Simulation summary

Within DFT-LDA, rhombohedral Al4Co2Mn [R-3m] (remark: not the ground state) is found to have a computed band gap Eg of 0.0 eV.
Cu3Au-type Ni3Pt was studied in r²SCAN+rVV10, where its computed band gap Eg equals 0.0 eV.
trigonal ZnMg3O4 [P3m1] was studied in HSE06 hybrid DFT, where its computed band gap Eg equals 3.7 eV.
Within B1WC, tetragonal MgAs2 [I4122] is found to have a computed band gap Eg of 1.6 eV.